crystal	space group	functional	result
vanadium aluminum germanide V₆AlGe	Pm3̄, #200	DFT-r2SCAN	average QTAIM atomic volume of V 12.5 Å3; average QTAIM atomic volume of Al 14.0 Å3; average QTAIM atomic volume of Ge 18.6 Å3
Lu2GeO5	Pnma	DFT-r2SCAN	average QTAIM atomic volume of Lu 11.8 Å3; average QTAIM atomic volume of Ge 7.2 Å3; average QTAIM atomic volume of O 13.8 Å3
Cs₆AtBr₅	C2/m, #12	r²SCAN+rVV10	average QTAIM atomic volume of Cs 41.4 Å3; average QTAIM atomic volume of At 66.5 Å3; average QTAIM atomic volume of Br 49.4 Å3
C₆H₈O₅	P2/c, #13	r²SCAN+rVV10	average QTAIM atomic volume of C 8.7 Å3; average QTAIM atomic volume of H 2.7 Å3; average QTAIM atomic volume of O 15.6 Å3
magnesium cobalt boride MgCoB₄	Pbam, #55	DFT-r2SCAN	average QTAIM atomic volume of Mg 4.9 Å3; average QTAIM atomic volume of Co 9.5 Å3; average QTAIM atomic volume of B 9.0 Å3
PtRhO4	P2/m	DFT-r2SCAN	average QTAIM atomic volume of Pt 12.1 Å3; average QTAIM atomic volume of Rh 10.9 Å3; average QTAIM atomic volume of O 10.1 Å3
SrNi3Ge2	P63/mmc	DFT-r2SCAN	average QTAIM atomic volume of Sr 19.2 Å3; average QTAIM atomic volume of Ni 13.7 Å3; average QTAIM atomic volume of Ge 19.6 Å3
C15 HfCo₂	-	DFT-r2SCAN	average QTAIM atomic volume of Hf 13.6 Å3; average QTAIM atomic volume of Co 13.7 Å3
Ca-Ni compound Ca₅Ni	Pnma, #62	DFT-r2SCAN	average QTAIM atomic volume of Ca 26.8 Å3; average QTAIM atomic volume of Ni 65.4 Å3
Cs₃(HSeO₄)(SeO₄)	P2₁/m, #11	DFT-r2SCAN	average QTAIM atomic volume of Cs 35.3 Å3; average QTAIM atomic volume of H 1.3 Å3; average QTAIM atomic volume of Se 8.6 Å3; average QTAIM atomic volume of O 18.3 Å3
CoAs₂O₆	P3̄1m, #162	r²SCAN+U	average QTAIM atomic volume of Co 9.5 Å3; average QTAIM atomic volume of As 5.8 Å3; average QTAIM atomic volume of O 11.4 Å3
GeF3	Fm-3m	DFT-r2SCAN	average QTAIM atomic volume of Ge 9.8 Å3; average QTAIM atomic volume of F 15.9 Å3